Within PBE0-D3(BJ), the gas-phase reaction SbF3 + H2O → SbF2(OH) + HF (remark: not checked against measurements) is found to have an enthalpy of reaction at 298 K of 25.6 kJ/mol and a ΔS(298 K, 1 bar) for the reaction of 3 J/(mol K).
the gas-phase reaction PI3 + NH3 → PI2(NH2) + HI was studied in ωB97M-V//PBE0-D3(BJ) (remark: not checked against measurements), where its enthalpy of reaction at 298 K equals 10.5 kJ/mol, its G(products) − G(reactants) at 298 K and 1 bar equals 7 kJ/mol, its G(products) − G(reactants) at 500 K and 1 bar equals 4 kJ/mol and its G(products) − G(reactants) at 700 K and 1 bar equals -1 kJ/mol.
the gas-phase reaction WCp2H2 + H2O → WCpH2(OH) + CpH was studied in CCSD(T)//PBE0-D3(BJ) (remark: not checked against measurements), where its enthalpy of reaction at 298 K equals 155.3 kJ/mol.
Within r²SCAN-D4//ωB97X-D3(BJ), the gas-phase ligand exchange Rh(acac)(cod) + Al(CH3)3 → Rh(CH3)(cod) + Al(acac)(CH3)2 (acac: acetylacetonate, cod: 1,5-cyclooctadiene) (remark: not checked against measurements) is found to have a ΔH_rxn at 298 K of -54.2 kJ/mol.
the gas-phase reaction cyclo[C(CH2CH3)(SiH3)CHCHCHCH] → cyclo[CH(CH2CH3)CHCHCHCH] + SiH2 was studied in ωB97M-V//PBE0-D3(BJ) (remark: not checked against measurements), where its enthalpy of reaction at 298 K equals 240.3 kJ/mol.
Within ωB97M-V//ωB97X-D3(BJ), the gas-phase abstraction pathway from Ga(C2H5)3 + H to Ga(CH3CH)(C2H5)2 + H2 is found to have a ΔH_rxn at 298 K of -40.1 kJ/mol, a Δ_rG(100 °C, 1 bar) of -50.2 kJ/mol, a Δ_rG(200 °C, 1 bar) of -53.2 kJ/mol, a Δ_rG(300 °C, 1 bar) of -56.3 kJ/mol and a Δ_rG(400 °C, 1 bar) of -59.4 kJ/mol.
Within ωB97M-V//PBE0-D3(BJ), the gas-phase reaction CH3C(CH2)NC(CH3)NC(CH3)CH3 → CH3C(CH2)NCNC(CH3)CH3 + CH3 (remark: not checked against measurements) is found to have an enthalpy of reaction at 298 K of 351.5 kJ/mol.
Within r²SCAN+rVV10//PBE0-D3(BJ), the gas-phase reaction Rh(Me-amd)(CO)2 → Rh(CO)2 + Me-amd (Me-amd: N,N'-dimethylacetamidinate) (remark: not checked against measurements) is found to have an enthalpy of reaction at 298 K of 372.8 kJ/mol.
the gas-phase reaction MoCl3 → MoCl2 + Cl was studied in ωB97M(2)//PBE0-D3(BJ), where its enthalpy of reaction at 298 K equals 386.7 kJ/mol.
Within ωB97M-V//PBE0-D3(BJ), the gas-phase reaction Zr(NEtMe)4 + HF → ZrF(NEtMe)3 + HNEtMe (remark: not checked against measurements) is found to have an enthalpy of reaction at 298 K of -130.1 kJ/mol, a G(products) − G(reactants) at 298 K and 1 bar of -142 kJ/mol, a G(products) − G(reactants) at 500 K and 1 bar of -152 kJ/mol and a G(products) − G(reactants) at 700 K and 1 bar of -161 kJ/mol.
Within PW6B95-D3(BJ)//ωB97X-D3(BJ), the reaction of TaCl5 with N2H4 to form Ta(NH2NH)Cl4 and HCl in the gas phase (remark: the same calculation in ωB97M-V missed its lab check on transition metals' reaction enthalpies) is found to have a ΔH_rxn at 298 K of -23.8 kJ/mol.
the gas-phase reaction Pt(CH2CHCH2)2 → Pt + CH2CHCH2CH2CHCH2 was studied in PBE0-D3(BJ) (remark: not checked against measurements; spin-orbit coupling is treated only roughly; a ground state's spin is unsure), where its enthalpy of reaction at 298 K equals 365.3 kJ/mol and its reaction entropy change, ΔS_r, at 298 K and 1 bar equals 172 J/(mol K).
the gas-phase abstraction SiHCl3 + CH3 → SiCl3 + CH4 was studied in PBE0-D3(BJ)//ωB97X-D3(BJ), where its ΔH_rxn at 298 K equals -61.4 kJ/mol.
the gas-phase reaction Rh(hfac)(CO)2 → Rh(CO)2 + hfac (hfac: hexafluoroacetylacetonate) was studied in PBE0-D3(BJ) (remark: not checked against measurements), where its enthalpy of reaction at 298 K equals 422.3 kJ/mol and its reaction entropy change, ΔS_r, at 298 K and 1 bar equals 232 J/(mol K).
Co(CH2CHCH2)(CO)3 + BH3 → CoH(CO)3 + BH2CH2CHCH2 (gas-phase ligand exchange) was studied in CCSD(T)//ωB97X-D3(BJ) (remark: not checked against measurements; a large T1 diagnostic), where its ΔH_rxn at 298 K equals 86.6 kJ/mol.
Within PW6B95-D3(BJ)//ωB97X-D3(BJ), the gas-phase reaction SiCl3(CH2CH2CH3) + SiF(OH)(OSiH3)2 → SiCl2(CH2CH2CH3)(OSiF(OSiH3)2) + HCl (second reactant: a molecular model of a silanol beside a fluoride; surface modeled: silica) (remark: not checked against measurements) is found to have a ΔH_rxn at 298 K of -46.4 kJ/mol.
the gas-phase reaction SiMe3(NC4H8) + HF → SiMe2F(NC4H8) + CH4 (NC4H8: pyrrolidino) was studied in PBE0-D3(BJ), where its enthalpy of reaction at 298 K equals -153.5 kJ/mol and its ΔS(298 K, 1 bar) for the reaction equals -4 J/(mol K).
the gas-phase reaction SiH3Br → SiH3 + Br was studied in optB88-vdW//PBE0-D3(BJ) (remark: not checked against measurements), where its enthalpy of reaction at 298 K equals 369.9 kJ/mol.
the gas-phase protolysis Al(N(CH3)2)3 + CH3OH → Al(N(CH3)2)2(CH3O) + HN(CH3)2 was studied in PW6B95-D3(BJ)//ωB97X-D3(BJ), where its ΔH_rxn at 298 K equals -47.8 kJ/mol.
the gas-phase reaction MoOF4 + cyclo[NHSiH2NHSiH2] → MoO(cyclo[NSiH2NHSiH2])F3 + HF (second reactant: a molecular model of a silazane ring of two Si; surface modeled: silicon nitride) was studied in PW6B95-D3(BJ)//ωB97X-D3(BJ) (remark: not checked against measurements; a structure keeps a stray imaginary mode), where its ΔH_rxn at 298 K equals 12.5 kJ/mol.
the gas-phase oxidative addition Co(CO)3 + SiH2Cl2 → Co(SiH2Cl)Cl(CO)3 was studied in r²SCAN-D4//ωB97X-D3(BJ) (remark: the same calculation in ωB97M-V missed its lab check on transition metals' reaction enthalpies), where its ΔH_rxn at 298 K equals -44.4 kJ/mol.
gas-phase abstraction from MoBr4 by SiH3 to form MoBr3 and SiH3Br was studied in PBE0-D3(BJ)//ωB97X-D3(BJ) (remark: the same calculation in ωB97M-V missed its lab check on transition metals' reaction enthalpies), where its ΔH_rxn at 298 K equals -98.4 kJ/mol.
Within PW6B95-D3(BJ)//ωB97X-D3(BJ), the gas-phase reaction HCl + Si(OH)3(Si(OH)3) → SiH(OH)3 + SiCl(OH)3 (second reactant: a molecular model of an oxygen vacancy, which is an Si-Si bond; surface modeled: silica) (remark: not checked against measurements) is found to have a ΔH_rxn at 298 K of -119.2 kJ/mol.
Within ωB97M(2)//PBE0-D3(BJ), the gas-phase reaction Al(C2H5)2(acac) → Al(C2H5)(acac) + C2H5 (acac: acetylacetonate) (remark: not checked against measurements) is found to have an enthalpy of reaction at 298 K of 316.9 kJ/mol.